Computed values

| compound | space group | system | theory | remark | result |
|---|---|---|---|---|---|
| beta-Si₃N₄ | - | Sb(N), N sublattice position coordinated by 3 Si atoms, mean separation 1.74 Å, total spin magnetization 1 μB (charge state -3), 0 μB (charge state -4) | DFT-r2SCAN | it has rearranged away from the named sites; one charge is never the lowest (negative U); an unsure charge correction; such barriers missed their lab check, and real ones can be far lower | Eb,n (classical, CC diagram, q = -3 before capture) 0.03 eV; electron capture barrier from Marcus theory (initial charge state -3) 0.03 eV |
| 4H-SiC | P6₃mc | Ca(Si), quasi-cubic Si site, spin moment 1 μB in charge state +1 and 2 μB in charge state 0 | DFT-HSE06 | the spin is unsure; may be a broken-symmetry spin state; from an extrapolated curve; such barriers missed their lab check, and real ones can be far lower | classical hole trapping barrier from configuration-coordinate potential energy curves, defect charge 0 before capture 0.03 eV |
| monoclinic ZrO2 | P21/c | Hg on Zr's site, net spin 0 μB at charge 0 and 1 μB at charge -1, in a metastable form at charge 0 | DFT-r2SCAN | a lower electronic state was found; one charge is never the lowest (negative U); such barriers missed their lab check, and real ones can be far lower | Eb,n (classical, CC diagram, q = 0 before capture) 1.76 eV |
| monoclinic HfO2 | P21/c | Mg on Hf's site, net spin 0 μB at charge 0 and 1 μB at charge -1 | DFT-HSE06 | one charge is never the lowest (negative U); the carrier changes its orbital on the way; one vibration describes it poorly; from an extrapolated curve; such barriers missed their lab check, and real ones can be far lower | Eb,n (classical, CC diagram, q = 0 before capture) 0.00 eV; electron capture barrier from Marcus theory (initial charge state 0) 0.04 eV |
| low quartz (SiO₂) | - | Ir(Si), μ_tot(q = -3) = 2 μB, μ_tot(q = -4) = 1 μB | DFT-HSE06 | the spin is unsure; an unsure charge correction; such barriers missed their lab check, and real ones can be far lower | Eb,n (classical, CC diagram, q = -3 before capture) 0.10 eV; electron capture barrier from Marcus theory (initial charge state -3) 0.10 eV |
| bixbyite In2O3 | Ia-3 | Bi on In's site, on the In site with 6 O neighbours at a mean 2.19 Å, net spin 1 μB at charge +1 and 0 μB at charge 0 | DFT-HSE06 | from an extrapolated curve; such barriers missed their lab check, and real ones can be far lower | Eb,n (classical, CC diagram, q = +1 before capture) 0.01 eV |
| monoclinic Ga₂O₃ | - | Te(O), O sublattice position coordinated by 3 Ga atoms, mean separation 1.91 Å, total spin magnetization 1 μB (charge state +1), 0 μB (charge state 0) | DFT-r2SCAN | one charge is never the lowest (negative U); such barriers missed their lab check, and real ones can be far lower | Eb,n (classical, CC diagram, q = +1 before capture) 0.11 eV; electron capture barrier from Marcus theory (initial charge state +1) 0.14 eV |
| zinc-blende GaP | F-43m | O on P's site, net spin 0 μB at charge +1 and 1 μB at charge 0 | HISS | this level is far from its measurements; such barriers missed their lab check, and real ones can be far lower | classical hole trapping barrier from configuration-coordinate potential energy curves, defect charge 0 before capture 0.75 eV; hole capture barrier from Marcus theory (initial charge state 0) 0.83 eV |
| Si-I | - | Feᵢ, μ_tot(q = +1) = 3 μB, μ_tot(q = 0) = 2 μB | DD-r²SCAN | this level is far from its measurements; from an extrapolated curve; such barriers missed their lab check, and real ones can be far lower | Eb,n (classical, CC diagram, q = +1 before capture) 0.92 eV; classical hole trapping barrier from configuration-coordinate potential energy curves, defect charge 0 before capture 0.48 eV |
| wurtzite GaN | - | V(Ga), μ_tot(q = -1) = 2 μB, μ_tot(q = -2) = 1 μB | DFT-HSE06 | the carrier changes its orbital on the way; from an extrapolated curve; such barriers missed their lab check, and real ones can be far lower | classical hole trapping barrier from configuration-coordinate potential energy curves, defect charge -2 before capture 1.28 eV |
| sinoite (Si₂N₂O) | - | Al(Si), μ_tot(q = +1) = 2 μB, μ_tot(q = 0) = 1 μB | DFT-HSE06 | the carrier changes its orbital on the way; from an extrapolated curve; such barriers missed their lab check, and real ones can be far lower | classical hole trapping barrier from configuration-coordinate potential energy curves, defect charge 0 before capture 0.19 eV; hole capture barrier from Marcus theory (initial charge state 0) 0.19 eV |
| α-Al₂O₃ | - | V(Al), μ_tot(q = 0) = 3 μB, μ_tot(q = -1) = 2 μB | DFT-r2SCAN | the spin is unsure; from an extrapolated curve; such barriers missed their lab check, and real ones can be far lower | classical hole trapping barrier from configuration-coordinate potential energy curves, defect charge -1 before capture 0.02 eV |
| diamond-cubic Ge | Fd-3m | vacancy of Ge, net spin 1 μB at charge -1 and 2 μB at charge -2, in a metastable form at charge -1 | DFT-HSE06 | the spin is unsure; less sure for a partly filled level; depends on the cell's size; from an extrapolated curve; such barriers missed their lab check, and real ones can be far lower | classical hole trapping barrier from configuration-coordinate potential energy curves, defect charge -2 before capture 1.37 eV |
| B4 ZnO | - | V(O), μ_tot(q = +1) = 1 μB, μ_tot(q = 0) = 0 μB | HISS | one charge is never the lowest (negative U); from an extrapolated curve; such barriers missed their lab check, and real ones can be far lower | Eb,n (classical, CC diagram, q = +1 before capture) 0.01 eV |